| crystal | symmetry | method | relative energy vs. the P-4m2 ordering with 22% heteroatomic pairs [meV per atom] |
|---|---|---|---|
| Al2PAs | Pmm2 | PBEsol | 0.414 |